Computed values

- Cs4Ge9 (space group I4mm, No. 107): HSE06 volume 38 Å^3/atom
- NiPtGe2 (space group Pmn21): r²SCAN volume 15 Å^3/atom